Within r²SCAN+U, PbInMoF$_{6}$ in #163 is found to have a Mo spin moment magnitude (with SOC) of 1.76 Bohr magnetons and a spin contribution to the total magnetic moment with SOC of 2.99 μB per formula unit. CaNb4O6 in P4/mmm was studied in r2SCAN, where its atomic volume equals 12.6 Å³ per atom. K$_{2}$Ca$_{3}$I$_{8}$ in #12 was studied in r²SCAN+rVV10, where its 3p orbital population per K atom (occupied states) equals 6.0, its mean energy of the filled potassium 3p states measured from the valence band edge equals -12.61 eV, its 5p orbital population per I atom (occupied states) equals 5.7 and its mean energy of the filled iodine 5p states measured from the valence band edge equals -1.04 eV. Within r2SCAN, Sc2HfTiP4 in P2/m is found to have a real permittivity ε′ at 633 nm of 4.8 and an imaginary part of the dielectric function at 633 nm of 11. Within r²SCAN+SOC, C$_{5}$H$_{11}$Cl$_{2}$N$_{3}$ in #4 is found to have a spin-orbit-induced spin splitting in the valence band of 7 meV and a SOC-induced conduction-band spin splitting of 0.00 meV. K$_{6}$H$_{2}$ICl$_{3}$ in #12 was studied in r²SCAN+rVV10, where its ΔE$_{f}$ equals -1.48 eV per atom. Within r²SCAN+rVV10, La$_{2}$PtTe in #160 is found to have a σ$_{abs}$/V for a small spherical nanoparticle in water at λ = 400–700 nm of 10 μm²/μm³ and a σ$_{abs}$/V for a small spherical nanoparticle in water at λ = 700–1350 nm of 12 μm²/μm³. Within r2SCAN, Sc$_{3}$BSb in #221 is found to have an elastic stiffness C11 of 207 GPa, an elastic stiffness C12 of 28.3 GPa and an elastic stiffness C44 of 63.5 GPa. Ti$_{3}$Ni$_{4}$As$_{4}$ in #121 was studied in r2SCAN, where its distance to the convex hull equals 0.0 meV atom⁻¹, its cohesion energy equals 4.78 eV per atom and its volumetric mass density equals 6.56 g/cm^3. TaCo$_{3}$Ga$_{2}$ in #164 was studied in r2SCAN, where its 5d orbital population per Ta atom (occupied states) equals 4.1, its centroid of the occupied Ta 5d PDOS (E$_{F}$ = 0) equals -3.22 eV, its 3d orbital population per Co atom (occupied states) equals 7.9, its centroid of the occupied Co 3d PDOS (E$_{F}$ = 0) equals -2.05 eV, its 4s orbital population per Ga atom (occupied states) equals 1.1 and its centroid of the occupied Ga 4s PDOS (E$_{F}$ = 0) equals -7.66 eV. SrLa$_{8}$Co$_{2}$ in #12 was studied in r2SCAN, where its spectral extent of optical hyperbolicity equals 0.00 eV and its interband ε$_{2}$ averaged over 800–2500 nm equals 44. Ca$_{2}$OBrF in #12 was studied in r²SCAN shifted to the HSE06 gap, where its n(0) equals 1.72, its high-frequency relative permittivity equals 2.96, its RI at 589 nm equals 1.75, its birefringence in the long-wavelength limit equals 0.052, its birefringence (λ = 589 nm) equals 0.054 and its Abbe number V$_{d}$ equals 41.